Calculated properties

r2SCAN+U run on W2O8P in P212121, #19 finished: PDOS(EF) of tungsten 5d orbitals per eV per atom of W = 0.25, PDOS(EF) of phosphorus 3p orbitals per eV per atom of P = 0.005, PDOS(EF) of oxygen 2p orbitals per eV per atom of O = 0.024
r2SCAN run on Au6Pd2Cr in C2/m, #12 finished: shortest Cr–Au bond length = 2.80 angstrom, shortest Pd–Au bond length = 2.82 angstrom, shortest Au–Au bond length = 2.84 angstrom
r2SCAN run on HoHTe in P-6m2, #187 finished: normalized first moment of the occupied Te 5p projected density of states about the VBM = -2.48 eV
r2SCAN run on Sc2CaS4 in Cmcm, #63 finished: E_hull = 10 meV/atom, cohesive energy per atom = 5.40 eV per atom, ρ = 2.95 g/cm^3
r2SCAN run on Ba3CaSi2 in Ibam finished: r2SCAN band gap before spin-orbit correction = 0.15 eV
r2SCAN run on ZrPaPb2O8 in Cmmm, #65 finished: electronic density of states N(EF) with SO coupling = 0.18 per eV per atom
r2SCAN+rVV10 run on SrSe in P63/mmc finished: E_f = -2.29 eV per atom [lab value: SrSe (Fm-3m): formation enthalpy -385.8 kJ/mol (298 K)]
r2SCAN+U+rVV10 run on VLiRb2I6 in C2/m, #12 finished: total magnetic moment per atom = 0.00 Bohr magnetons per atom
r2SCAN run on WPt2 in Cmcm finished: shear elastic modulus = 102 GPa, elastic modulus = 276 GPa, Poisson ratio = 0.35, ρ = 20.9 g/cm^3, bulk modulus (K) = 314 GPa, AU = 3.8
r2SCAN+rVV10 run on Y3RhTe in P21/m finished: wavelength of the reflectance dip = 490 nm, reflectance at the dip = 34 %
r2SCAN+rVV10 run on Cs6O2Te in P31m finished: me* (∥ ab) = 0.38 m0, electron effective mass along c = 0.34 m0
r2SCAN run on Hf2Co2Si in Cmmm finished: second-order elastic constant C44 = 36.4 GPa, second-order elastic constant C55 = 74.7 GPa, second-order elastic constant C66 = 75.3 GPa